DFT results

crystal & space group & case & theory & remark & result \\
\hline
Cd2Zr2Zn & I4/mmm & - & PET-MAD-S 1.6 (machine-learned potential) & - & compression modulus 84 GPa \\
B₄P₃Sb & Amm2, #38 & - & r2SCAN & - & V/N 13 Å³ per atom \\
Mn2OSe & P3m1 & at 1 GPa & N12 & - & V/N 13 Å³ per atom \\
CsNaHgF₆ & P312, #149 & - & SOGGA & - & DOS within ~0.2 eV of EF 1.198 states/eV per atom \\
HfCu2Al & P63/mmc & on the lattice of TiCu2Al & LDA (VWN) & - & DOS within ~0.2 eV of EF 0.302 states/eV per atom \\
Cd₂Si & Fm-3m, #225 & - & HISS & - & lowest optical phonon frequency at Γ (imaginary shown as negative) 108.0 cm-1 \\
Hg2ZnSeTe2 & Imm2 & at 3 GPa & PBEsol & without LO-TO splitting & highest-frequency Γ mode without LO–TO splitting 201 cm-1 \\
CuSnBi & P63mc & - & vdW-DF3-opt2 & - & calculated bandgap 0.0 eV \\